monoclinic Al2Ga2S5Se (space group C2) was studied in HSE06, where its average nearest-neighbor distance at the 6-coordinate Al site equals 2.437 angstrom.

AlTaO4 (space group C2/m) was studied in r²SCAN, where its average nearest-neighbor distance at the 6-coordinate Al site equals 1.914 angstrom.

rhombohedral AlCdF6 (space group R-3m) (lattice parameters set to CdTlF6 values) was studied in r²SCAN, where its average nearest-neighbor distance at the 6-coordinate Al site equals 1.809 angstrom.